PBE run on NbTi3CN3 (R3m, rhombohedral), O dopant on a N site (O_N) (site 2 of 3), 8.33% O doping finished: lattice parameter a = 3.053 Å, cell parameter along the c axis = 29.96 Å, ⟨dNN⟩ (dopant site, 6-fold coordination) = 2.220 Å, change in cell volume per atom = 0.302 %
PBEsol run on Pt2GeSi, thin (100)-oriented layer, ~7 Å thick ({110} of the parent tetragonal lattice), outermost Ge replaced by Ti finished: work function Φ = 4.6 eV
PBE+D3(BJ) run on InBi2SbTe6 (Cm, monoclinic) finished: V/N = 32 Å^3/atom
r2SCAN run on GaIn7As8 (Pmm2, orthorhombic), Se dopant on an As site (Se_As) (site 5 of 6), 1-in-16 replacement (remark: doubtful) finished: substitutional energy = 0.1 eV
r2SCAN+rVV10 run on chalcopyrite AgInSe2 (I-42d), neutral Se-on-Ag antisite, 32-atom cell finished: M_tot per cell = 1 Bohr magnetons, largest local magnetic moment (spin contribution) = 0.360 Bohr magnetons
LDA run on vanadium dioxide(R) finished: net spin moment = 0.3 μ_B/atom
PET-OMAD-S (machine-learned potential) run on MoW2O9 (Cmmm) finished: V/N = 15 Å^3/atom
WC run on GaIn2P3 (010) (Imm2, orthorhombic), 12.1 Å thick film finished: electron affinity χ = 3.9 eV
LDA run on Ni2GeSi (Pmc21), (010) surface, 16.8 Å film finished: work function Φ = 4.7 eV
PBE+D3(BJ) run on MoNbS2Se2 (P3m1, trigonal), I dopant on a S site (I_S) (next to 3 Mo), (0001)-oriented, in-plane biaxial strain of -0.8%, 1 of 8 sites doped finished: lattice parameter a = 3.260 Å, cell parameter along the c axis = 12.44 Å, ⟨dNN⟩ (dopant site, 3-fold coordination) = 2.729 Å, change in cell volume per atom = 0.628 %
PBEsol run on Al3Pb2SrGe3H3 (R3, rhombohedral) finished: K0 = 52 GPa
PBEsol run on silica (SiO2) (P-1, triclinic), neutral native O interstitial (O_i), calculated in a cell of 36 atoms finished: maximum host-atom displacement Δr_max = 0.651 Å
PBEsol+D3 run on In2AlP3 (P3m1), (11-20) surface, 6.2 Å film finished: valence band maximum below the vacuum level = 5.4 eV
WC run on TiZrSrBaO6 (F-43m, cubic) finished: electron effective mass m* = 0.58 m_0
r2SCAN+rVV10 run on HfSn2S4Se2 (Cm) finished: theoretical band gap Eg = 0.9 eV
optB86b-vdW run on sodium azide (NaN3) (C2/m, monoclinic), (100) facet, 11.8 Å thick film finished: electron affinity χ = 1.6 eV
PET-OMat-S (machine-learned potential) run on In5P3As2 (Cm, monoclinic), neutral P vacancy (V_P) (site 2 of 2), 30-atom cell, chemical potentials of the pure elements finished: defect formation enthalpy ΔHf = 2.1 eV
PBEsol run on AuMn (Pm-3m, cubic) (remark: not the ground state) finished: lattice parameter a = 3.155 Å; vs expt.: a = 3.255 Å (β, CsCl type)
rev-vdW-DF2 run on tin monoxide (SnO) (Pmmn, orthorhombic), Ga dopant on a Sn site (Ga_Sn), 6.25% Ga doping, -1.6% biaxial strain in the (100) plane finished: N(E) within ~0.4 eV of EF = 0.097 states/eV per atom
r2SCAN+SOC run on NiCo3GeSi3 (R3, rhombohedral), Cu dopant on a Ge site (Cu_Ge), 1-in-4 replacement (remark: doubtful: it includes the strain energy of another functional's geometry) finished: substitutional energy = -0.4 eV
PBE run on Ti3CN2 (P-3m1) finished: C33 = 503.6 GPa, C44 = 200.0 GPa, VRH Poisson's ratio = 0.209, longitudinal sound speed in the polycrystalline material = 10.03 km s⁻¹, S-wave velocity of the polycrystalline material = 6.082 km s⁻¹, elastic-constant Debye temperature TD = 935.5 K
rev-vdW-DF2 run on SnPbI6 (R3, rhombohedral) finished: formation enthalpy = -0.7 eV/atom
LDA run on AlMoSi (0001) (P3_212, trigonal), 11.0 Å thick film (remark: doubtful: it includes the strain energy of another functional's geometry) finished: surface formation energy = 2.4 J m⁻²
LDA run on ZrHfSe3Te (Pm, monoclinic) (remark: doubtful) finished: N(E) within ~0.2 eV of EF = 0.170 states/eV per atom